Computed values

Task: estimate the revPBE+D3 result for CsKTeCl6 (space group F-43m).
Answer: mean atomic volume 31.8 A^3/atom

Q: What does PBEsol give for the intermetallic MnFeCo2 (010) surface (space group Imm2, no. 44) (4.0-Å-thick slab)?
A: The average nearest-neighbor distance ⟨dNN⟩ is 2.336 Å, the film thickness measured between the outermost atomic centers is 2.409 Å and the minimum interatomic distance is 2.297 Å.